r2SCAN on r2SCAN+rVV10 geometries gives a surface Si atom (bonded to H and 2 Si, and to Ni of the adsorbate; 0.3 Å above the adsorbate-free surface's top heavy atom) beside the adsorbed product of the step Si-H* + NiCp2 → Si-Ni(C5H5)* + CpH on H–Si(100)(2×1) with one Si–H bond per dimer atom (adsorbed at an areal density of 0.85/nm²) (remark: the product may have lower forms) a ground-state partial charge on Si from Bader analysis of 0.83 e and a Bader atomic charge q(Si) in the core-hole final state, hole charge counted of -0.42 e. r2SCAN on r2SCAN+rVV10 geometries predicts that a Si atom (in Cl4Si2; bonded to 2 Cl and Si, and to O of the surface; one of 2 alike) of reacted Si2Cl6 (split into Cl4Si2 (on La and O) and 2 × Cl (on La)) on hexagonal La2O3 with a bare (0001) surface (adsorbed at an areal density of 0.83/nm²) (remark: other products may be lower; a little less sure, as it converged slowly) has a Bader atomic charge q(Si) in the core-hole final state, hole charge counted of 1.65 e and a Bader electrons gained by the adsorbate upon core-hole creation (overestimates the charge transfer) of 0.34. r²SCAN gives a vacancy of O next to interstitial H in ZrSiO4 [I41/amd] (charge -3, atom: Si with 3 O at 1.74 to 1.77 Å and 1 H at 1.76 Å, 1.3 Å from the defect) a ground-state q_Bader(Si) of 1.78 e and a Si Bader charge variation ΔQ with respect to the perfect lattice of -1.41 e. r²SCAN gives arsenic replacing silicon complexed with beryllium replacing silicon in 4H-silicon carbide (4H polytype, -1 charge state, Si site with 4 C neighbors at 1.89–1.90 Å) a q_Bader(Si) for one atom 3.4 Å from the defect center of 2.74 e, a 4-atom average of the Si net atomic charge (Bader) at 4.0 Å from the defect center of 2.74 e and a q_Bader(Si) for one atom 4.5 Å from the defect center of 2.73 e. r2SCAN on r2SCAN+rVV10 geometries predicts that a surface Si atom (bonded to 3 N, and to N of the adsorbate; 0.2 Å below the adsorbate-free surface's top heavy atom) beside intact adsorbed SiMe3(NHSiMe3) on bare β-Si3N4(0001) (coverage 0.67 per nm²) (remark: the surface is metastable, as it has a lower form; at best metastable, as a reacted form is lower) has a ground-state partial charge on Si from Bader analysis of 3.03 e and a Bader atomic charge q(Si) in the core-hole final state, hole charge counted of 2.89 e. r2SCAN on r2SCAN+rVV10 geometries predicts that a surface Si atom (bonded to 4 Ti and Si, and to Ti of the adsorbate; level with the adsorbate-free surface's top heavy atom; one of 2 alike) beside intact adsorbed Ti(OiPr)4 on bare C54-TiSi2(001) (coverage 0.64 per nm²) (remark: the thin slab distorts; the surface is metastable, as it has a lower form) has a ground-state partial charge on Si from Bader analysis of -0.70 e and a Bader atomic charge q(Si) in the core-hole final state, hole charge counted of -1.13 e. r²SCAN predicts that phosphorus replacing silicon complexed with antisite silicon on the hafnium sublattice in HfSiO4 (hafnium silicate) [I4_1/amd] (charge +1, atom: Si with 5 O at 1.75 to 1.88 Å and 1 Si at 2.56 Å, part of the defect) has a ground-state q_Bader(Si) of 3.19 e and a Si Bader charge variation ΔQ with respect to the perfect lattice of 0.00 e. r2SCAN on r2SCAN+rVV10 geometries gives a Si atom (in SiH2; bonded to 2 H, and to C and Si of the surface) of reacted SiH2 (turned into CH5Si (with CH3 from the slab, on Si)) on (101)-oriented α-cristobalite SiO2 with surface concentrations of 2.4 × 10¹⁴ OSi(CH3)3/cm² and 2.4 × 10¹⁴ OH/cm² (adsorbed at an areal density of 0.61/nm²) (remark: one of several forms of this termination; other products may be lower) a ground-state partial charge on Si from Bader analysis of 1.98 e, a Bader atomic charge q(Si) in the core-hole final state, hole charge counted of 0.85 e and a Bader electrons gained by the adsorbate upon core-hole creation (overestimates the charge transfer) of 1.30. r²SCAN gives Nb on Hf's site next to Si on Hf's site in monoclinic HfO2 [P21/c] (charge +1, atom: Si with 4 O at 1.64 to 1.72 Å, part of the defect) a ground-state q_Bader(Si) of 3.16 e. r2SCAN on r2SCAN+rVV10 geometries gives a surface Si atom (bonded to 4 Ni and Si, and to Al of the adsorbate; 0.1 Å above the adsorbate-free surface's top heavy atom) beside intact adsorbed AlHMe2 on bare NiSi(010), in the setting Pnma, whose b is the shortest axis (coverage 0.89 per nm²) (remark: the thin slab distorts; the surface is metastable, as it has a lower form; partly dissociated, with a bond stretched by over 18%; at best metastable, as a reacted form is lower) a ground-state partial charge on Si from Bader analysis of -0.26 e and a Bader atomic charge q(Si) in the core-hole final state, hole charge counted of -0.91 e. r²SCAN predicts that one excess Si atom in TaN (tantalum nitride) [P-62m] (N-site kick-out, with the displaced N kept in the cell) has a Bader charge on Si of 0.03 e, a μ(Si) of 0 Bohr magnetons, a relaxation volume ΔV_rel of 17.8 Å3, a shortest Si-N interatomic distance of 1.97 Å and a shortest Si-Ta interatomic distance of 2.27 Å. r2SCAN on r2SCAN+rVV10 geometries predicts that a surface Si atom (bonded to 2 Si and Ge, and to O of the adsorbate; 0.7 Å below the adsorbate-free surface's top heavy atom) beside intact adsorbed iPrOH on bare Si0.5Ge0.5(100), with buckled dimers (p(2×2)) (coverage 0.82 per nm²) (remark: one random arrangement of the alloy) has a ground-state partial charge on Si from Bader analysis of 0.29 e and a Bader atomic charge q(Si) in the core-hole final state, hole charge counted of -0.41 e.